{"compound": "InGa4P2Sb3", "space_group": "R3m", "system": "neutral P interstitial, 30-atom cell", "method": "DFT-PBEsol", "largest displacement of a host atom [Å]": 0.848}
{"compound": "Cs2CdNiF6", "space_group": "Fm-3m", "system": "neutral interstitial fluorine (F(i)), 30-atom simulation cell", "method": "DFT (r2SCAN)", "remark": "not the ground state", "largest displacement of a host atom [Å]": 0.608}
{"compound": "Ge2Si5C", "space_group": "Amm2", "system": "neutral hydrogen interstitial defect (H(i)), 32-atom simulation cell", "method": "DFT (r2SCAN)", "largest displacement of a host atom [Å]": 1.211}
{"compound": "TiSnPtS6", "space_group": "Cm", "system": "neutral Ti interstitial, 27-atom cell", "method": "r2SCAN+rVV10", "largest displacement of a host atom [Å]": 0.402}
{"compound": "Y4Pd3Cu", "space_group": "Pmm2", "system": "neutral Pd interstitial, 32-atom cell", "method": "DFT (r2SCAN)", "largest displacement of a host atom [Å]": 0.349}
{"compound": "Sc10In3Te3", "space_group": "P-62m", "system": "neutral vacancy on the scandium sublattice (V(Sc)) (next to 3 In, 10 Sc and 2 Te), 32-atom simulation cell", "method": "DFT (r2SCAN)", "largest displacement of a host atom [Å]": 0.218}
{"compound": "Ti6Ir5", "space_group": "Cmmm", "system": "neutral Ir interstitial, 33-atom cell", "method": "DFT (r2SCAN)", "largest displacement of a host atom [Å]": 0.244}
{"compound": "Zr4FeGa", "space_group": "P4/mcc", "system": "neutral vacancy on the zirconium sublattice (V(Zr)), 24-atom simulation cell", "method": "DFT (r2SCAN)", "largest displacement of a host atom [Å]": 0.484}
{"compound": "Zr4C3O", "space_group": "Cmmm", "system": "neutral hydrogen interstitial defect (H(i)), 32-atom simulation cell", "method": "DFT (r2SCAN)", "largest displacement of a host atom [Å]": 0.257}
{"compound": "Mg2YSnN", "space_group": "P4/mmm", "system": "neutral carbon interstitial defect (C(i)), 30-atom simulation cell", "method": "DFT (r2SCAN)", "largest displacement of a host atom [Å]": 0.144}
{"compound": "CaPd2Au10", "space_group": "P-1", "system": "neutral Pd interstitial, 26-atom cell", "method": "DFT (r2SCAN)", "largest displacement of a host atom [Å]": 1.119}
{"compound": "Cs2RuCl2Br4", "space_group": "I4/mmm", "system": "neutral hydrogen interstitial defect (H(i)), 36-atom simulation cell", "method": "DFT-PBEsol", "largest displacement of a host atom [Å]": 0.199}
{"compound": "Sn3Si4C3", "space_group": "P1", "system": "neutral vacancy on the carbon sublattice (V(C)) (site 3 of 3), 30-atom simulation cell", "method": "DFT (r2SCAN)", "largest displacement of a host atom [Å]": 0.406}
{"compound": "CsCuZnSe2", "space_group": "Cmme", "system": "neutral interstitial copper (Cu(i)), 30-atom simulation cell", "method": "DFT (r2SCAN)", "largest displacement of a host atom [Å]": 1.234}
{"compound": "Nb6Mn3O11", "space_group": "P-3m1", "system": "neutral interstitial niobium (Nb(i)), 40-atom simulation cell", "method": "DFT (r2SCAN)", "remark": "not the ground state", "largest displacement of a host atom [Å]": 0.293}
{"compound": "Sr2Au2Ge3", "space_group": "P21/m", "system": "neutral interstitial gold (Au(i)), 28-atom simulation cell", "method": "DFT (r2SCAN)", "largest displacement of a host atom [Å]": 1.054}